{"compound": "gaseous RuOCl2⁻", "system": "doublet, anion of: dichlorooxoruthenium", "method": "ωB97X-D3(BJ)", "Hirshfeld charge on the Ru atom [e]": 0.22, "Hirshfeld charge on the O atom [e]": -0.39, "Hirshfeld charge on each Cl atom [e]": -0.42, "Hirshfeld spin population on the Ru atom": 0.72, "Hirshfeld spin population on the O atom": 0.23, "Hirshfeld spin population on each Cl atom": 0.03}
{"compound": "gaseous Ru(CO)2(NH3)⁻", "system": "doublet, anion of: amminedicarbonylruthenium", "method": "ωB97X-D3(BJ)", "Hirshfeld charge on the Ru atom [e]": -0.30, "Hirshfeld charge on each carbonyl ligand [e]": -0.41, "Hirshfeld charge on the ammine ligand [e]": 0.12, "Hirshfeld spin population on the Ru atom": 0.68, "lowest Hirshfeld spin population on one carbonyl ligand": 0.07, "highest Hirshfeld spin population on one carbonyl ligand": 0.18}
{"compound": "gaseous Ru(OAc)2⁺", "system": "quartet, cation of: bis(acetato)ruthenium", "method": "ωB97X-D3(BJ)", "Hirshfeld charge on the Ru atom [e]": 0.90, "Hirshfeld charge on each acetato ligand [e]": 0.05, "Hirshfeld spin population on the Ru atom": 2.65, "Hirshfeld spin population on each acetato ligand": 0.18}
{"compound": "gaseous Ru(dmbd)(CO)3⁺", "system": "doublet, cation of: tricarbonyl(2,3-dimethylbutadiene)ruthenium", "method": "ωB97X-D3(BJ)", "Hirshfeld charge on the Ru atom [e]": 0.37, "Hirshfeld charge on the 2,3-dimethylbutadiene ligand [e]": 0.36, "Hirshfeld charge on each carbonyl ligand [e]": 0.09, "Hirshfeld spin population on the Ru atom": 0.54, "Hirshfeld spin population on the 2,3-dimethylbutadiene ligand": 0.27, "lowest Hirshfeld spin population on one carbonyl ligand": 0.05}
{"compound": "gaseous RuCl4", "system": "name: ruthenium tetrachloride", "method": "ωB97X-D3(BJ)", "remark": "a ground state's spin is unsure", "Hirshfeld charge on the Ru atom [e]": 0.51, "Hirshfeld charge on each Cl atom [e]": -0.13}
{"compound": "gaseous RuO2F2", "system": "name: difluorodioxoruthenium", "method": "ωB97X-D3(BJ)", "Hirshfeld charge on the Ru atom [e]": 0.96, "Hirshfeld charge on each O atom [e]": -0.23, "Hirshfeld charge on each F atom [e]": -0.25}
{"compound": "gaseous RuF6⁻", "system": "quartet, anion of: ruthenium hexafluoride", "method": "ωB97X-D3(BJ)", "Hirshfeld charge on the Ru atom [e]": 0.85, "Hirshfeld charge on each F atom [e]": -0.31, "Hirshfeld spin population on the Ru atom": 2.22, "Hirshfeld spin population on each F atom": 0.13}
{"compound": "gaseous Ru(O)H⁻", "system": "triplet, anion of: hydridooxoruthenium", "method": "ωB97X-D3(BJ)", "remark": "a ground state's spin is unsure", "Hirshfeld charge on the Ru atom [e]": -0.29, "Hirshfeld charge on the O atom [e]": -0.50, "Hirshfeld charge on the H atom [e]": -0.21, "Hirshfeld spin population on the Ru atom": 1.67, "Hirshfeld spin population on the O atom": 0.32, "Hirshfeld spin population on the H atom": 0.01}
{"compound": "gaseous RuCl2Br2⁺", "system": "doublet, cation of: dibromodichlororuthenium", "method": "ωB97X-D3(BJ)", "Hirshfeld charge on the Ru atom [e]": 0.57, "Hirshfeld charge on each Cl atom [e]": 0.07, "Hirshfeld charge on each Br atom [e]": 0.15, "Hirshfeld spin population on the Ru atom": 0.59, "Hirshfeld spin population on each Cl atom": 0.09, "Hirshfeld spin population on each Br atom": 0.11}
{"compound": "gaseous RuCl4⁺", "system": "doublet, cation of: ruthenium tetrachloride", "method": "ωB97X-D3(BJ)", "Hirshfeld charge on the Ru atom [e]": 0.66, "Hirshfeld charge on each Cl atom [e]": 0.09, "Hirshfeld spin population on the Ru atom": 0.59, "Hirshfeld spin population on each Cl atom": 0.10}
{"compound": "gaseous Ru(allyl)Br(CO)2", "system": "name: (allyl)bromodicarbonylruthenium", "method": "ωB97X-D3(BJ)", "Hirshfeld charge on the Ru atom [e]": 0.37, "Hirshfeld charge on the allyl ligand [e]": -0.02, "Hirshfeld charge on the Br atom [e]": -0.34, "least positive Hirshfeld charge on one carbonyl ligand [e]": -0.02, "most positive Hirshfeld charge on one carbonyl ligand [e]": 0.01}
{"compound": "gaseous Ru(Me-amd)⁻", "system": "quintet, anion of: (N,N'-dimethylacetamidinato)ruthenium", "method": "ωB97X-D3(BJ)", "Hirshfeld charge on the Ru atom [e]": -0.45, "Hirshfeld charge on the N,N'-dimethylacetamidinato ligand [e]": -0.55, "Hirshfeld spin population on the Ru atom": 3.78, "Hirshfeld spin population on the N,N'-dimethylacetamidinato ligand": 0.22}
{"compound": "gaseous RuMe3", "system": "name: trimethylruthenium", "method": "ωB97X-D3(BJ)", "Hirshfeld charge on the Ru atom [e]": 0.44, "Hirshfeld charge on each methyl ligand [e]": -0.15, "Hirshfeld spin population on the Ru atom": 0.98, "Hirshfeld spin population on each methyl ligand": 0.01}
{"compound": "gaseous RuBr2⁺", "system": "quartet, cation of: ruthenium dibromide", "method": "ωB97X-D3(BJ)", "remark": "a ground state's spin is unsure", "Hirshfeld charge on the Ru atom [e]": 0.73, "Hirshfeld charge on each Br atom [e]": 0.13, "Hirshfeld spin population on the Ru atom": 2.44, "Hirshfeld spin population on each Br atom": 0.28}
{"compound": "gaseous RuCp(CO)2⁺", "system": "singlet, cation of: dicarbonyl(cyclopentadienyl)ruthenium", "method": "ωB97X-D3(BJ)", "Hirshfeld charge on the Ru atom [e]": 0.44, "Hirshfeld charge on the cyclopentadienyl ligand [e]": 0.37, "Hirshfeld charge on each carbonyl ligand [e]": 0.09}
{"compound": "gaseous Ru(CO)2(PMe3)⁺", "system": "doublet, cation of: dicarbonyl(trimethylphosphine)ruthenium", "method": "ωB97X-D3(BJ)", "Hirshfeld charge on the Ru atom [e]": 0.39, "least positive Hirshfeld charge on one carbonyl ligand [e]": 0.03, "most positive Hirshfeld charge on one carbonyl ligand [e]": 0.10, "Hirshfeld charge on the trimethylphosphine ligand [e]": 0.48, "Hirshfeld spin population on the Ru atom": 0.98, "Hirshfeld spin population on each carbonyl ligand": 0.00}